DFT results

| Formula | Symmetry | Theory | Exciton Bohr radius (Wannier-Mott model) [Å] | Wannier-Mott exciton binding energy [eV] |
|---|---|---|---|---|
| MoAsTe | P6_3/mmc, no. 194 | the Wannier-Mott model (on r2SCAN's masses and permittivity) | 22.2 | 0.019 |
| Hg2BrF3 | Cm, no. 8 | the Wannier-Mott model (on r2SCAN's masses and permittivity) | 3.9 | 0.520 |